Computed values

formula & space group & system & method & remark & magnetic moment [μ_B/atom] \\
\hline
Fe$_3$Pt$_2$Mn$_3$ & #166 & pressure: 1.5 GPa & HSE06 & not the ground state; doubtful: the run may have ended in a false, metastable or unconverged electronic or spin state & 2.2 \\
Ni$_3$PtCo$_2$Mn$_2$ & #12 & - & WC & not the ground state & 0.0 \\
PtRh$_5$Fe$_2$ & #139 & -1.5% (001) biaxial strain & PBEsol & - & 0.9 \\
C$_{12}$H$_{10}$CuN$_{12}$ & #2 & -0.75% (001) biaxial strain & PBE0-1/3 & - & 0.0 \\